{"formula": "boron phosphide layer on WSSe (Se bottom, W middle, S top) in AbA Ba stacking", "case": "registry given bottom first, anions in caps, strained to a shared lattice constant a", "xc": "HSE06 on r2SCAN+rVV10 geometries", "remark": "not checked against measurements", "valence band maximum relative to the vacuum above (at K) [eV]": -5.497, "share of the valence band maximum on layer 1 from the bottom [%]": 1, "share of the valence band maximum on layer 2 from the bottom [%]": 99, "conduction band minimum relative to the vacuum above (at K) [eV]": -4.100, "share of the conduction band minimum on layer 1 from the bottom [%]": 5, "share of the conduction band minimum on layer 2 from the bottom [%]": 95}
{"formula": "wurtzite GaN", "sg": "P63mc", "case": "interstitial Ir, charge +3", "xc": "r2SCAN meta-GGA", "remark": "such values missed their lab check, which had only other elements", "initial-state Ga 2p binding-energy shift from the perfect crystal (mean over 3 atoms 2.3 Å from the defect's centre) [eV]": 2.14, "initial-state Ga 2p binding-energy shift from the perfect crystal (mean over 3 atoms 2.8 Å from the defect's centre) [eV]": 1.35, "initial-state Ga 2p binding-energy shift from the perfect crystal (mean over 3 atoms 3.8 Å from the defect's centre) [eV]": 1.10}
{"formula": "ordered GeSe0.75S0.25", "sg": "No. 2", "case": "substitutional Re on the Ge site (Re_Ge), chemically ordered alloy, 2i lattice site, coordination shell of 1 S and 2 Se with mean radius 2.53 Å", "xc": "HSE06 hybrid DFT", "zero phonon line (electron capture at charge 0) [eV]": 0.82, "relaxation energy (electron capture at charge 0) [eV]": 0.22, "mean phonon energy (electron capture at charge 0) [meV]": 23, "lower bound on the Huang Rhys factor (electron capture at charge 0)": 9.5, "classical barrier to nonradiative capture (electron capture at charge 0) [eV]": 0.42, "emission peak if radiative (electron capture at charge 0) [eV]": 0.60}
{"formula": "ferroelectric orthorhombic (Pca2_1) Hf0.5Zr0.5O2(001) sandwiched between short-circuited Si-terminated CoSi2(001) electrodes", "case": "8 cation planes thick, ordered alloy, fluorite-type CoSi2 strained to fit the film, abrupt single-domain model, polarization counted from cubic fluorite, with 1/2 O removed for each outermost cation at its top interface, polarized away from the top interface", "xc": "r2SCAN+rVV10", "remark": "not checked against measurements; the electrode is strained by up to 5.1%; includes any change in the interface's reconstruction", "energy change from the stoichiometric interface (relative to O2 at 0 K, uncorrected) [eV per O removed]": 4.56}
{"formula": "nitrogen on the oxygen site with added hydrogen near the interface of a-HfO2 on a-In2O3", "case": "0.6 Å from interface 1 on the amorphous In2O3 side", "xc": "HSE06 hybrid DFT", "remark": "one site in one model; a metastable level; the glass itself may hold the carrier; the passivant doesn't stay bonded at the defect; its depth differs with its charge; this method missed its lab check", "transition level above valence band of amorphous In2O3 (+1/0) [eV]": 1.50}
{"formula": "TiN", "sg": "No. 225", "case": "ordered alloy with iridium at a site fraction x = 1/8 on the titanium sublattice, neutral Ti7IrN8 cell of symmetry Fm-3m, in tension along [100], other stresses relaxed", "xc": "r2SCAN meta-GGA", "distance between the Ir-N neighbours that the load stretches most (at 0% tensile strain) [Å]": 2.174, "distance between the Ir-N neighbours that the load stretches most (at 1% tensile strain) [Å]": 2.211, "distance between the Ir-N neighbours that the load stretches most (at 1.75% tensile strain) [Å]": 2.257, "distance between the Ir-N neighbours that the load stretches most (at 2.5% tensile strain) [Å]": 2.313, "distance between the Ir-N neighbours that the load stretches most (at 5% tensile strain) [Å]": 2.456, "distance between the Ir-N neighbours that the load stretches most (at 7.5% tensile strain) [Å]": 2.573}
{"formula": "gas-phase oxidative addition Rh(C2H4)(acac) + HF → RhH(C2H4)(acac)F", "case": "acac: acetylacetonate", "xc": "transition-state theory with Eckart tunneling on PW6B95-D3(BJ)//ωB97X-D3(BJ)", "remark": "the same calculation in ωB97M-V missed its lab check on rates; may be far slower at low pressure", "log10 of the rate constant in cm³ molecule⁻¹ s⁻¹ (100 °C, high-pressure limit)": -15.4, "log10 of the rate constant in cm³ molecule⁻¹ s⁻¹ (200 °C, high-pressure limit)": -15.0, "log10 of the rate constant in cm³ molecule⁻¹ s⁻¹ (300 °C, high-pressure limit)": -14.6, "log10 of the rate constant in cm³ molecule⁻¹ s⁻¹ (400 °C, high-pressure limit)": -14.4}
{"formula": "amorphous In-Ga oxide (In:Ga = 1:5)", "case": "O atom (neighbours Ga at 1.82 Å (which has 4 O), Ga at 1.96 Å (5 O), In at 2.04 Å (5 O)), defect-free, quenched sample 3, 1 eV broadening, energy scale calibrated to ZnO's measured peak", "xc": "r2SCAN with half a core hole", "remark": "not checked against measurements; a learned potential made the glass", "peak cross-section of the O K-edge absorption (1st of 3 peaks) [Mb]": 0.91, "peak cross-section of the O K-edge absorption (2nd of 3 peaks) [Mb]": 0.77, "peak cross-section of the O K-edge absorption (3rd of 3 peaks) [Mb]": 1.09}
{"formula": "TaC", "sg": "No. 225", "case": "substitutional Re on the Ta site (Re_Ta)", "xc": "r2SCAN meta-GGA", "Bader charge of Re [e]": 1.12, "magnetic moment of Re [μB]": 0, "relaxation volume [Å³]": -1.7, "shortest Re-C distance [Å]": 2.18}
{"formula": "the reactant complex of the gas-phase ligand exchange InF3 + GeH4 → InHF2 + GeH3F", "case": "singlet", "xc": "PBE0-D3(BJ)//ωB97X-D3(BJ)", "remark": "not checked against measurements", "enthalpy at 298 K relative to the separated reactants [kJ/mol]": -32.4}
{"formula": "amorphous indium gallium zinc oxide with an atomic ratio of In:Ga:Zn = 2:1:2", "case": "H on metal at interstitial H (charge -1)", "xc": "r2SCAN meta-GGA", "remark": "such values missed their lab check, which had only other elements; a learned potential made the glass; some sites aren't minima in HSE06; some sites include a lasting rearrangement of the glass; most sites probably have a lower form", "size of the quadrupole coupling C_Q of ²H (mean over the 8 sites where it's bonded to 1 In and 1 Zn) [MHz]": 0.053, "size of the quadrupole coupling C_Q of ²H (mean over the 5 sites where it's bonded to 2 Zn) [MHz]": 0.057}
{"formula": "vacant O site near the junction of HfO2 with the (001) surface of Ge", "case": "2.3 Å into the amorphous HfO2 from interface 2, the lower (001) face of Ge against HfO2, at a site bonded to 3 Hf, Fermi level at the VBM of Ge, against O2 molecules", "xc": "HSE06 hybrid DFT", "remark": "one site in one model; a lower structure may be missing; not checked against measurements", "formation energy (charge +2) [eV]": 1.42}
{"formula": "H3O⁺-assisted cleavage of the Sc–O bond by HF in water for the ScCl2(H2O)-OSc(OH)2(H2O) cluster model of Sc2O3", "case": "with 3 extra waters treated explicitly, 1 mol L⁻¹ preassembled etchant, metal first coordinates the incoming group", "xc": "ωB97M-V/SMD//B3LYP-D4", "remark": "this method missed its lab check; the metal has fewer neighbors than in many solids, so may react far more easily than its film; the metal may hold too few waters; ωB97M-V's barriers on metals are below measured ones; forms with a further bridge, which can be much lower, were left out", "gas-phase electronic part of the Gibbs energy barrier at 25 °C [kJ/mol]": 56.0, "continuum solvation part of the Gibbs energy barrier at 25 °C [kJ/mol]": -1.7, "zero-point part of the Gibbs energy barrier at 25 °C [kJ/mol]": -8.6, "thermal enthalpy part of the Gibbs energy barrier at 25 °C [kJ/mol]": 0.6, "entropic (-TΔS) part of the Gibbs energy barrier at 25 °C [kJ/mol]": -1.9}
{"formula": "regular Ga–O bond near the SiO2/GaN interface on the polar faces", "case": "0.0 Å into the GaN from interface 1, the Ga face, (0001), of GaN against SiO2, total charge 0, reaction: among the atoms of Ga-O + HF, a step that breaks Ga-O, Ga-F and O-H and forms Ga-F, Ga-O and O-H", "xc": "HISS", "remark": "one path at one site in one model; not checked against measurements", "reaction energy (final less initial state) [eV]": -0.69}
{"formula": "(2×1) O/W(110) surface (1/2 ML O in 3-fold hollows) with an additional 3.5 adsorbed F per nm²", "case": "1.13 nm² supercell", "xc": "r2SCAN+rVV10", "mean Bader charge (added F bonded to 3 W) [e]": -0.72, "mean F-W bond length (added F bonded to 3 W) [Å]": 2.259}
{"formula": "amorphous In2O3", "case": "In atom (bonded to 6 O at 2.06 to 2.34 Å) (the higher in coupling of 2 such), non-defective cell, melt-quench realization 6", "xc": "r2SCAN meta-GGA", "remark": "such values missed their lab check, which had only other elements; a learned potential made the glass", "quadrupole coupling C_Q of ¹¹⁵In [MHz]": 182, "field-gradient asymmetry η": 0.65}
{"formula": "amorphous In-Ga oxide (In:Ga = 3:1)", "case": "Ga atom (bonded to 4 O; 3.82 Å from the defect) at an O vacancy with one H 2.3 Å away (charge -1; as H on metal; the missing O was bonded to 4 In; the metals nearest to the vacant site are Ga at 1.6 Å, In at 2.2 Å, In at 2.3 Å, In at 2.6 Å and In at 3.7 Å)", "xc": "r2SCAN meta-GGA", "remark": "such values missed their lab check; a learned potential made the glass; it may ionize in a larger cell; metals trap two of the electrons, and in HSE06 such forms are almost never as stable as charge +1", "quadrupole coupling C_Q of ⁷¹Ga [MHz]": 25.1, "field-gradient asymmetry η": 0.47}
{"formula": "amorphous In-Ga-Zn oxide (In:Ga:Zn = 10:1:1)", "case": "O atom (bonded to 4 In at 2.08 to 2.36 Å), defect-free, quenched sample 5", "xc": "r2SCAN meta-GGA", "remark": "such values missed their lab check; a learned potential made the glass", "quadrupole coupling C_Q of ¹⁷O [MHz]": 3.44, "field-gradient asymmetry η": 0.79}
{"formula": "Si(110) with adsorbed H covering the rest of the surface", "case": "band of the symmetric Ge-Cl stretch of Cl bonded to Ge (mixed with the Ge-Si stretch of Si bonded to Ge and three Si; motion of the slab's own bonds; one mode per cell) at the reacting site after the step GeCl4(g) → GeCl3* + Cl* (at two bonded surface atoms (bare Si and bare Si)), 1.3 nm² surface cell", "xc": "DFT (PBEsol)", "remark": "not checked against measurements; the product may have lower forms; less sure, as it couples to atoms that were held; rough, from few k-points", "infrared intensity (per cell, summed over both in-plane directions) [km/mol]": 79}
{"formula": "F-containing a-HfO2 after O → 2 F exchange at 1.7 O/nm² (rearranged structure)", "case": "1.20 nm² supercell", "xc": "r2SCAN+rVV10", "remark": "a rebuilt layer, which a real surface needn't reach; one patch of a glass that a learned potential made", "highest occupied level of the slab's upper half (relative to vacuum) [eV]": -7.78, "lowest unoccupied level of the slab's upper half (relative to vacuum) [eV]": -3.21}
{"formula": "2H-AlN", "case": "substitutional Pt on the Al site (Pt_Al), charge +1, spin 1, about C3v symmetry, nucleus: N with 3 Al at 1.88 to 1.91 Å and 1 Pt at 2.05 Å, 2.05 Å from the atom with the most spin, mean of 3 alike", "xc": "r2SCAN on HSE06 geometries", "remark": "in a test radical the isotropic part was over 25% off the all-electron value", "isotropic ¹⁴N hyperfine coupling a [MHz]": 12.2, "axial ¹⁴N hyperfine coupling b (A∥ = a + 2b) [MHz]": 4.62}
{"formula": "amorphous In-Ga-Zn oxide (In:Ga:Zn = 3:2:1)", "case": "Ga atom (bonded to 5 O; 3.15 Å from the defect) at interstitial H (charge +1; as a hydroxyl; nearest metals Ga at 2.4 Å, In at 2.6 Å, Ga at 2.7 Å, Ga at 3.1 Å and Ga at 3.2 Å)", "xc": "r2SCAN meta-GGA", "remark": "such values missed their lab check; a learned potential made the glass; includes a lasting rearrangement of the glass; the sign means little, as η is near 1", "quadrupole coupling C_Q of ⁷¹Ga [MHz]": -4.9, "field-gradient asymmetry η": 0.97}
{"formula": "O_i point defect near the interface of a-Al2O3 on a-InGa3Zn2O8", "case": "2.9 Å into the amorphous Al2O3 from interface 2, bonded to 4 Al at charge +2, bonded to 3 Al at charge -2, Fermi level at the VBM of amorphous InGa3Zn2O8, against O2 molecules", "xc": "HSE06 hybrid DFT", "remark": "one site in one model; the defect moves or rebonds away from this site; its depth differs with its charge; not checked against measurements", "formation energy (charge -1) [eV]": 3.15}
{"formula": "alpha-quartz SiO2", "sg": "No. 154", "case": "vacancy–H complex (V_Si–H_i), most stable geometry for each charge state", "xc": "r2SCAN meta-GGA", "remark": "depends on the cell's size; not checked against measurements", "relaxation volume (charge -1, Fermi level at the valence band top) [Å³]": -31.4, "relaxation volume (charge -1, Fermi level at the conduction band bottom) [Å³]": -46.3, "slope of the formation energy with tensile biaxial strain in the (001) plane (charge -1, Fermi level at the valence band top) [meV/%]": 50, "slope of the formation energy with tensile strain under uniaxial stress along [100] (charge -1, Fermi level at the valence band top, minimum over orientations) [meV/%]": -54, "slope of the formation energy with tensile strain under uniaxial stress along [100] (charge -1, Fermi level at the valence band top, maximum over orientations) [meV/%]": 62}
{"formula": "uncovered (0001) face of titanium", "case": "C atom (in CO; bonded to O, and to 3 Ti of the surface) of the adsorbed product of the step CoCp(CO)2 → Co(C5H5)(CO)* + CO*, adsorbed at an areal density of 0.84/nm²", "xc": "r2SCAN+rVV10", "remark": "the product may have lower forms", "bond length C-O [Å]": 1.37, "shortest bond length C-Ti (to the surface) [Å]": 1.95, "longest bond length C-Ti (to the surface) [Å]": 2.09, "height above the adsorbate-free surface's top heavy atom [Å]": 1.0}
{"formula": "initially clean Ag(111) after adsorption of 13.9 Br atoms per nm²", "case": "removal of one surface atom as Ag(g), 0.86 nm² supercell", "xc": "rev-vdW-DF2//r2SCAN+rVV10", "remark": "not checked against measurements; a rebuilt layer, which a real surface needn't reach; an upper bound", "removal energy (at the easiest site found, with any ligands taken from the surface) [eV]": 2.67}
{"formula": "m-ZrO2", "case": "Nb–vacancy complex (Nb_Zr–V_O), charge 0, spin 1/2, on the O site with 4 Zr at a mean 2.21 Å, about C1 symmetry, nucleus: O with 1 Nb at 2.17 Å and 3 Zr at 2.19 to 2.22 Å, 2.17 Å from the atom with the most spin", "xc": "HSE06 hybrid DFT", "isotropic ¹⁷O hyperfine coupling a [MHz]": 2.18, "axial ¹⁷O hyperfine coupling b (A∥ = a + 2b) [MHz]": -2.81, "quadrupole coupling eQVzz/h of ¹⁷O [MHz]": 1.04, "field-gradient asymmetry η": 0.69, "net spin on the atom (in its Voronoi cell) [electrons]": 0.026, "net p spin on the atom (in its PAW sphere) [electrons]": 0.002}
{"formula": "excess Au atom in non-crystalline SiO2", "case": "q = 0, ensemble mean over amorphous models, lowest-energy site in each", "xc": "r2SCAN meta-GGA", "remark": "not checked against measurements; a learned potential made the glass", "solution energy (against bulk Au) [eV]": 3.08, "solution energy (against a free Au atom) [eV]": -0.35}
{"formula": "V_O near the a-La2O3/a-SiO2 interface", "case": "6.1 Å from interface 1 in a-La2O3, coordinated by 4 La", "xc": "HSE06 hybrid DFT", "remark": "one site in one model", "net spin moment (charge state -1) [μB]": 1, "shortest distance across the vacancy, La-La (charge state -1) [Å]": 4.14, "largest Hirshfeld spin of one atom, on La (charge state -1) [μB]": 0.15}
{"formula": "luzonite Ga0.75Al0.25As", "case": "substitutional Ca on the Al site (Ca_Al), chemically ordered alloy", "xc": "HSE06 hybrid DFT", "remark": "not converged with the cell's size; not checked against measurements", "zero phonon line (electron capture at charge 0) [eV]": 1.47, "relaxation energy (electron capture at charge 0) [eV]": 0.22, "mean phonon energy (electron capture at charge 0) [meV]": 19, "lower bound on the Huang Rhys factor (electron capture at charge 0)": 11.7, "classical barrier to nonradiative capture (electron capture at charge 0) [eV]": 1.78, "emission peak if radiative (electron capture at charge 0) [eV]": 1.25}
{"formula": "amorphous InGaZnO4 with 6.9 OH per nm²", "case": "reaction O-H* + Sn(OMe)4 → O-Sn(OMe)3* + MeOH (first ligand exchange), 1.16 nm² cell", "xc": "HSE06-D3(BJ)//r2SCAN+rVV10", "remark": "one patch of a glass that a learned potential made", "theoretical gap of the thin slab with its surface states (before the step) [eV]": 3.00, "highest occupied level of the slab (before the step, relative to vacuum) [eV]": -6.69, "lowest unoccupied level of the slab (before the step, relative to vacuum) [eV]": -3.68, "theoretical gap of the thin slab with its surface states (at the transition state) [eV]": 2.94, "theoretical gap of the thin slab with its surface states (after the step, with any gaseous product gone) [eV]": 2.97, "highest occupied level of the slab (after the step, with any gaseous product gone, relative to vacuum) [eV]": -6.47}
{"formula": "zinc-blende GaAs", "sg": "F-43m", "case": "Zn on Ga's site next to a vacancy of Ga, net spin 1 μB at charge -1 and 0 μB at charge -2", "xc": "HSE06 hybrid DFT", "remark": "the same atoms are lower as another defect; the spin is unsure; the pair isn't bound at some charges; such energies were too low in their lab check", "vertical emission energy if radiative (electron capture at charge -1) [eV]": 0.63, "vertical photoionization energy (hole release from charge -1) [eV]": 0.72}